| Crystal | Case | Method | Remark | Spin-up specific resistance [fΩ m²] | Spin-down RA product [fΩ m²] |
|---|---|---|---|---|---|
| Ru at the Σ5 (210)[001] symmetric tilt grain boundary in fcc Cu | substituting for Cu, 3.5 solute atoms per nm² | r2SCAN + Landauer transport | this method missed its lab check on pure metals' clean boundaries; what a magnetic solute adds depends strongly on the functional; the functionals differ on the solute's moment; may not be converged | 0.638 | 1.38 |
| Co in the core of a Σ7 (0001) twist GB in hexagonal close-packed Ru | substituted for Ru, areal solute concentration 2.26 atoms/nm² | r2SCAN + Landauer transport | this method missed its lab check on pure metals' clean boundaries; what a magnetic solute adds depends strongly on the functional; the functionals differ on the solute's moment; may not be converged | 1.31 | 1.26 |